Computed values

[HSE06 at r2SCAN's lattice] diamond cubic Si in Fd-3m, S on Si's site next to interstitial O, charge 0, Cs symmetry, local vibrational mode: the highest of 2, an asymmetric Si-O-Si stretch: harmonic frequency calculated in the 64-atom host supercell with one k-point = 940 cm^-1
[r2SCAN+rVV10] SiO₂(101) (α-cristobalite, 4.9 single silanols/nm²), band of the Si-H stretch of SiH3 bonded to O (the lower in wavenumber of 2 such; one mode per cell) at the reacting site before the step O-SiH3* + H2O → O-SiH2(OH)* + H2 (earlier: SiH3(NiPr2) binds at O-H and loses NiPr2 as HNiPr2), 1.6 nm² cell (remark: such values missed their lab check in r2SCAN+rVV10): ν̃_harm = 2197 cm^-1, anharmonic vibrational frequency in the Morse approximation = 2119 cm^-1, ω_harm (D in place of H) = 1574 cm^-1